compound	symmetry	case	method	remark	ballistic conductance per width G/W at -0.2 eV relative to the Fermi level [G₀/nm]	ballistic conductance per width G/W at -0.1 eV relative to the Fermi level [G₀/nm]	ballistic conductance per width G/W at +0.1 eV relative to the Fermi level [G₀/nm]	ballistic conductance per width G/W at +0.2 eV relative to the Fermi level [G₀/nm]
TiSi2	Cmcm	free-standing 1.82 nm thick (110) film, 32 atomic layers, both faces Si-terminated and cut 0.40 Å above the next Si layer, 300 K, current along [001]	RPBE on rescaled r²SCAN geometries	not checked against measurements	5.60	5.70	6.82	7.13